Computed values

orthorhombic NaOCN [P212121, No. 19] was studied in DFT (PBE), where its theoretical density equals 1.56 g/cc, its E_compound − E_competing phases equals 41 meV/atom and its atomisation energy per atom equals 5.25 eV atom⁻¹.